Simulation summary

Calculations on tetragonal Sr$_2$CuIn$_7$ [P$\bar{4}$m2] with r2SCAN yield an interband ε2 (3 eV) of 14 and an interband ε2 (5 eV) of 3.7. Calculations on rhombohedral Sc$_4$CuZnAl$_2$ [R$\bar{3}$m] with r2SCAN yield an interband ε2 (0.5 eV) of 50, an interband ε2 (0.75 eV) of 10, an interband ε2 (1 eV) of 9.2, an interband ε2 (1.25 eV) of 18, an interband ε2 (1.5 eV) of 29 and an interband ε2 (2 eV) of 20. Calculations on Y8SbAs3Te4 [R-3m] with r²SCAN+rVV10 yield an interband ε2 (3 eV) of 7.4 and an interband ε2 (5 eV) of 10. Calculations on rhombohedral LaPt$_4$GaAl$_2$ [R$\bar{3}$m] with r2SCAN yield an interband ε2 (0.5 eV) of 22, an interband ε2 (0.75 eV) of 44, an interband ε2 (1 eV) of 49, an interband ε2 (1.25 eV) of 34, an interband ε2 (1.5 eV) of 33 and an interband ε2 (2 eV) of 20. With r2SCAN, we obtain for hexagonal Nb$_4$InC$_2$As [P$\bar{6}$m2] an interband ε2 (0.5 eV) of 43, an interband ε2 (0.75 eV) of 38, an interband ε2 (1 eV) of 28, an interband ε2 (1.25 eV) of 23, an interband ε2 (1.5 eV) of 19 and an interband ε2 (2 eV) of 20. Calculations on monoclinic Rh$_2$PtSn$_4$ [C2/m] with r2SCAN yield an interband ε2 (0.5 eV) of 35, an interband ε2 (0.75 eV) of 32, an interband ε2 (1 eV) of 29, an interband ε2 (1.25 eV) of 31, an interband ε2 (1.5 eV) of 25 and an interband ε2 (2 eV) of 20. Calculations on MgAg5In2 [I4/mmm] with r2SCAN yield an interband ε2 (3 eV) of 7.9 and an interband ε2 (5 eV) of 2.8. Calculations on rhombohedral Sc$_4$Cu$_2$AgAl [R$\bar{3}$m] with r2SCAN yield an interband ε2 (0.5 eV) of 59, an interband ε2 (0.75 eV) of 22, an interband ε2 (1 eV) of 13, an interband ε2 (1.25 eV) of 12, an interband ε2 (1.5 eV) of 13 and an interband ε2 (2 eV) of 12. With r2SCAN, we obtain for tetragonal Ba$_2$MgPtAu [P4/nmm] an interband ε2 (0.5 eV) of 32, an interband ε2 (0.75 eV) of 24, an interband ε2 (1 eV) of 13, an interband ε2 (1.25 eV) of 16, an interband ε2 (1.5 eV) of 18 and an interband ε2 (2 eV) of 9.2. Calculations on YTi2Co3 [P4/mmm] with r2SCAN yield an interband ε2 (3 eV) of 22 and an interband ε2 (5 eV) of 8.7. Calculations on YbBi2 [Cmcm] with r²SCAN+rVV10 yield an interband ε2 (0.5 eV) of 102, an interband ε2 (0.75 eV) of 62, an interband ε2 (1 eV) of 39, an interband ε2 (1.25 eV) of 33, an interband ε2 (1.5 eV) of 23 and an interband ε2 (2 eV) of 18. Calculations on YZr4S8 [R-3m] with r2SCAN yield an interband ε2 (0.5 eV) of 9.6, an interband ε2 (0.75 eV) of 7.1, an interband ε2 (1 eV) of 1.6, an interband ε2 (1.25 eV) of 0.61, an interband ε2 (1.5 eV) of 0.45 and an interband ε2 (2 eV) of 0.44. With r2SCAN, we obtain for trigonal Ta$_2$Nb$_3$Mo$_4$ [P$\bar{3}$m1] an interband ε2 (3 eV) of 21 and an interband ε2 (5 eV) of 20. With r2SCAN, we obtain for trigonal ScCu$_2$AgGa$_2$ [P$\bar{3}$m1] an interband ε2 (3 eV) of 9.9 and an interband ε2 (5 eV) of 6.2. Calculations on LaNiC [P42/mmc] with r2SCAN yield an interband ε2 (0.5 eV) of 11, an interband ε2 (0.75 eV) of 21, an interband ε2 (1 eV) of 27, an interband ε2 (1.25 eV) of 18, an interband ε2 (1.5 eV) of 15 and an interband ε2 (2 eV) of 12. Calculations on YH3 [Fm-3m] with r2SCAN yield an interband ε2 (3 eV) of 11 and an interband ε2 (5 eV) of 5.8. Calculations on monoclinic Mg$_2$Pt$_2$Ga$_3$ [C2/m] with r2SCAN yield an interband ε2 (3 eV) of 14 and an interband ε2 (5 eV) of 6.2. Calculations on Ba2Au6GeSb [C2/m] with r2SCAN yield an interband ε2 (0.5 eV) of 79, an interband ε2 (0.75 eV) of 48, an interband ε2 (1 eV) of 28, an interband ε2 (1.25 eV) of 25, an interband ε2 (1.5 eV) of 21 and an interband ε2 (2 eV) of 12. With r2SCAN, we obtain for trigonal Mg$_4$Pd$_3$Pt$_2$ [P$\bar{3}$m1] an interband ε2 (3 eV) of 8.7 and an interband ε2 (5 eV) of 4.8. With r2SCAN, we obtain for Ti2CrIr2AgAl2 [P-4m2] an interband ε2 (0.5 eV) of 36, an interband ε2 (0.75 eV) of 27, an interband ε2 (1 eV) of 22, an interband ε2 (1.25 eV) of 20, an interband ε2 (1.5 eV) of 20 and an interband ε2 (2 eV) of 23. With r2SCAN, we obtain for CaPd4ZnAl2 [R-3m] an interband ε2 (3 eV) of 5.8 and an interband ε2 (5 eV) of 5.4. Calculations on tetragonal LaScPd$_6$ [P4/mmm] with r2SCAN yield an interband ε2 (3 eV) of 17 and an interband ε2 (5 eV) of 9.8. Calculations on hexagonal Tc$_2$C [P6$_3$/mmc] with r2SCAN yield an interband ε2 (0.5 eV) of 5.0, an interband ε2 (0.75 eV) of 9.9, an interband ε2 (1 eV) of 11, an interband ε2 (1.25 eV) of 14, an interband ε2 (1.5 eV) of 16 and an interband ε2 (2 eV) of 22. With r2SCAN, we obtain for cubic MgZrPtGa [F$\bar{4}$3m] an interband ε2 (0.5 eV) of 6.7, an interband ε2 (0.75 eV) of 12, an interband ε2 (1 eV) of 34, an interband ε2 (1.25 eV) of 35, an interband ε2 (1.5 eV) of 21 and an interband ε2 (2 eV) of 14. Calculations on HfCuAl5 [P4/mmm] with r2SCAN yield an interband ε2 (0.5 eV) of 38, an interband ε2 (0.75 eV) of 35, an interband ε2 (1 eV) of 37, an interband ε2 (1.25 eV) of 26, an interband ε2 (1.5 eV) of 22 and an interband ε2 (2 eV) of 21. Calculations on Ta5Ru6Al [Immm] with r2SCAN yield an interband ε2 (3 eV) of 25 and an interband ε2 (5 eV) of 16. With r2SCAN, we obtain for hexagonal SrRuO$_3$ (SRO) [P6$_3$/mmc] an interband ε2 (0.5 eV) of 13, an interband ε2 (0.75 eV) of 11, an interband ε2 (1 eV) of 10, an interband ε2 (1.25 eV) of 7.1, an interband ε2 (1.5 eV) of 8.5 and an interband ε2 (2 eV) of 2.0. With r2SCAN, we obtain for tetragonal Y$_2$AgZn$_3$Ga$_4$ [P$\bar{4}$m2] an interband ε2 (3 eV) of 16 and an interband ε2 (5 eV) of 7.6. Calculations on rhombohedral Sb$_4$As$_3$ [R$\bar{3}$m] with r²SCAN+rVV10 yield an interband ε2 (3 eV) of 18 and an interband ε2 (5 eV) of 5.9. Calculations on AgCu₄Er [F4̄3m] with r2SCAN yield an interband ε2 (0.5 eV) of 157, an interband ε2 (0.75 eV) of 55, an interband ε2 (1 eV) of 20, an interband ε2 (1.25 eV) of 10, an interband ε2 (1.5 eV) of 11 and an interband ε2 (2 eV) of 22. With r2SCAN, we obtain for orthorhombic Ni$_3$RhGe$_2$ [Pmc2$_1$] an interband ε2 (3 eV) of 13 and an interband ε2 (5 eV) of 10. With r2SCAN, we obtain for rhombohedral Sc$_4$Rh$_2$CuAg [R$\bar{3}$m] an interband ε2 (3 eV) of 9.5 and an interband ε2 (5 eV) of 11.